DFT results

ωB97M-V//ωB97X-D3(BJ) gives gaseous CF (name: carbon monofluoride) a change in the cation's energy on relaxing from the neutral's geometry of -0.47 eV and a change in the anion's energy on relaxing from the neutral's geometry of -0.29 eV.

ωB97M-V//ωB97X-D3(BJ) gives gaseous NbF5(CO) (name: carbonylpentafluoroniobium) a change in the cation's energy on relaxing from the neutral's geometry (the cation is rearranged) of -2.51 eV and a change in the anion's energy on relaxing from the neutral's geometry of -1.09 eV.

ωB97M-V//ωB97X-D3(BJ) predicts that gaseous ZnHI (name: hydridoiodozinc) has a change in the cation's energy on relaxing from the neutral's geometry of -0.13 eV.

ωB97M-V//ωB97X-D3(BJ) gives gaseous RuI2(CO)2 (name: dicarbonyldiiodoruthenium) a change in the cation's energy on relaxing from the neutral's geometry of -0.10 eV and a change in the anion's energy on relaxing from the neutral's geometry of -0.93 eV.